First-principles data

Calculations on tetragonal WO3 in P4/ncc (under biaxial strain of +2% in the (001) plane) with r²SCAN (remark: doubtful) yield a shortest O nearest-neighbour distance of 1.742 Å. Calculations on TaAg2Al3 in P4mm with r²SCAN yield a ρ × λ parallel to the c axis of 19.21 10⁻¹⁶ Ω m².